Q: What does r2SCAN give for NaBaP₃O₉ (P2₁2₁2₁)?
A: The 1D u_rms(Na) at 298 K is 0.129 angstrom, the 1D u_rms(Ba) at 298 K is 0.100 angstrom, the 1D u_rms(P) at 298 K is 0.093 angstrom and the 1D u_rms(O) at 298 K is 0.115 angstrom.

Q: What does r2SCAN give for Na₂PdO₃ (C2/m)?
A: The 1D u_rms(Na) at 298 K is 0.094 angstrom, the 1D u_rms(Pd) at 298 K is 0.056 angstrom and the 1D u_rms(O) at 298 K is 0.074 angstrom.

Task: estimate the r2SCAN result for inverse spinel CuGa₂O₄ (Imma).
Answer: 1D u_rms(Cu) at 298 K 0.068 angstrom, 1D u_rms(Ga) at 298 K 0.062 angstrom and 1D u_rms(O) at 298 K 0.070 angstrom

Task: estimate the r²SCAN+rVV10 result for VSb₃Se₈ (R3̄m).
Answer: 1D u_rms(V) at 298 K 0.102 angstrom, 1D u_rms(Sb) at 298 K 0.110 angstrom and 1D u_rms(Se) at 298 K 0.112 angstrom

Task: estimate the r2SCAN result for Sc6ReO12 (R-3).
Answer: 1D u_rms(Sc) at 298 K 0.071 angstrom, 1D u_rms(Re) at 298 K 0.053 angstrom and 1D u_rms(O) at 298 K 0.081 angstrom

Task: estimate the r2SCAN result for hexagonal diamond Si.
Answer: 1D u_rms(Si) at 298 K 0.077 angstrom

Q: What does r²SCAN+rVV10 give for RbEuSiS₄ (P2₁2₁2₁)?
A: The 1D u_rms(Rb) at 298 K is 0.165 angstrom, the 1D u_rms(Eu) at 298 K is 0.110 angstrom, the 1D u_rms(Si) at 298 K is 0.106 angstrom and the 1D u_rms(S) at 298 K is 0.120 angstrom.

Task: estimate the r2SCAN result for CsNa2Cl3·2H2O (C2/c).
Answer: 1D u_rms(Cs) at 298 K 0.173 angstrom, 1D u_rms(Na) at 298 K 0.158 angstrom, 1D u_rms(O) at 298 K 0.162 angstrom, 1D u_rms(H) at 298 K 0.205 angstrom and 1D u_rms(Cl) at 298 K 0.155 angstrom

Q: What does r2SCAN give for CoInCrS₃ (P2₁/m)?
A: The 1D u_rms(Co) at 298 K is 0.101 angstrom, the 1D u_rms(In) at 298 K is 0.226 angstrom, the 1D u_rms(Cr) at 298 K is 0.092 angstrom and the 1D u_rms(S) at 298 K is 0.100 angstrom.

Task: estimate the r²SCAN+rVV10 result for cotunnite (PbCl₂) (Pnma).
Answer: 1D u_rms(Pb) at 298 K 0.147 angstrom and 1D u_rms(Cl) at 298 K 0.137 angstrom

Task: estimate the r²SCAN+U result for perovskite NdCrO₃.
Answer: 1D u_rms(Nd) at 298 K 0.065 angstrom, 1D u_rms(Cr) at 298 K 0.053 angstrom and 1D u_rms(O) at 298 K 0.073 angstrom

Task: estimate the r2SCAN result for BaAs₂O₆ (P6₃/mcm).
Answer: 1D u_rms(Ba) at 298 K 0.082 angstrom, 1D u_rms(As) at 298 K 0.064 angstrom and 1D u_rms(O) at 298 K 0.081 angstrom

Task: estimate the r2SCAN result for Fe2CoGe (F-43m).
Answer: 1D u_rms(Fe) at 298 K 0.066 angstrom, 1D u_rms(Co) at 298 K 0.069 angstrom and 1D u_rms(Ge) at 298 K 0.070 angstrom

Q: What does r²SCAN+rVV10 give for Cs₃In₂Br₉ (P6₃/mmc)?
A: The 1D u_rms(Cs) at 298 K is 0.180 angstrom, the 1D u_rms(In) at 298 K is 0.142 angstrom and the 1D u_rms(Br) at 298 K is 0.165 angstrom.

Task: estimate the r²SCAN+U result for CoInGaO₄ (Imma).
Answer: 1D u_rms(Co) at 298 K 0.071 angstrom, 1D u_rms(In) at 298 K 0.064 angstrom, 1D u_rms(Ga) at 298 K 0.063 angstrom and 1D u_rms(O) at 298 K 0.073 angstrom

Q: What does r2SCAN give for MoSI (F4̄3m)?
A: The 1D u_rms(Mo) at 298 K is 0.073 angstrom, the 1D u_rms(S) at 298 K is 0.086 angstrom and the 1D u_rms(I) at 298 K is 0.086 angstrom.